- SnSiO₄ in P4₁22, No. 91: OFR2 electron band mass 0.55 m_e